Crystal	Symmetry	Case	Method	Formation enthalpy [eV/atom]	measured
Ti5Se	C2/m	-	DFT (r2SCAN)	-0.29	-
V4SiSe4S4	#216	-	r2SCAN+rVV10	-1.00	-
Mg6Ba2Ge3	#189	-	DFT (r2SCAN)	-0.40	-
GaAsSe3	#36	-	r2SCAN+rVV10	-0.37	-
yavapaiite-type BaGeP2O8	-	-	DFT (r2SCAN)	-2.56	-
NaBi5Ta4O18	Cm	-	r2SCAN+rVV10	-2.37	-
BaNiF4	Cmc21	-	r2SCAN+U	-3.27	-
TaHoCa2O6	#14	-	hybrid DFT (HSE06)	-3.30	-
Nb8In7KF48	#148	-	DFT (r2SCAN)	-3.06	-
Ir2BaO6	#146	-	DFT (r2SCAN)	-1.39	-
Nb4Co2Te13	#12	-	r2SCAN+rVV10	-0.36	-
TaTi7N8	#225	-	DFT (r2SCAN)	-1.84	-
MnAg3F7	#127	-	r2SCAN+rVV10	-1.87	-
Tl8Ba	#139	-	r2SCAN+rVV10	-0.17	-
Zr2GaN	P63/mmc	-	r2SCANh	-1.29	-
PdNbTi2	#225	-	DFT (r2SCAN)	-0.25	-
Sn3Ti5	#62	spin polarization neglected	r2SCAN+rVV10	-0.40	-
AlY3C3	#51	-	r2SCAN+rVV10	-0.53	-
ThTcGe2	Pnma	-	r2SCAN+rVV10	-0.59	-
FeCH3PO3·H2O	#4	-	r2SCAN+rVV10	-1.17	-
Ni7Co4Fe	#2	-	DFT (r2SCAN)	-0.03	-
GdWO4Br	P-1	-	r2SCAN+U	-2.66	-
PbPd4Sb3	#187	-	DFT (r2SCAN)	-0.40	-
Al4GeS4	Pa-3	-	DFT (r2SCAN)	-0.97	-
Cs2GeO2Se	#14	-	r2SCAN+rVV10	-1.66	-
InSc4N3	#194	-	hybrid DFT (HSE06)	-1.69	-
lanthanum bismuthide	#225	-	r2SCAN+rVV10	-1.30	formation enthalpy = -53 kcal/mol (NaCl type)
Ni3Pt	Pmmm	-	DFT (r2SCAN)	-0.06	-
Tl4Si5O12	#15	-	DFT (r2SCAN)	-2.42	-
Pb23CrSn8Te32	Cm	-	r2SCAN+rVV10	-0.42	-
SnKCsS3	#12	-	DFT (r2SCAN)	-1.12	-
Nb3Te4	#176	-	DFT (r2SCAN)	-0.56	-